Calculated properties

crystal, system, method, remark, W 4f7/2 core-level binding energy relative to EF (calibrated against one experimental peak) [eV], W 4f7/2 CLS relative to the substrate component [eV], ΔBE_initial(W 4f7/2) vs. substrate peak [eV], relaxation contribution to the W 4f7/2 chemical shift with respect to the substrate peak [eV]
bare W(110), "surface W atom (bonded to 10 W, and to O and C of the adsorbate; 0.1 Å above the adsorbate-free surface's top heavy atom; one of 3 alike) beside intact adsorbed W(CO)6, coverage 0.88 per nm²", r2SCAN ΔSCF on r2SCAN+rVV10 geometries, "its lab check passed, but had no case like this; partly dissociated, with a bond stretched by over 18%; at best metastable, as a reacted form is lower", 31.51, 0.12, 0.24, -0.12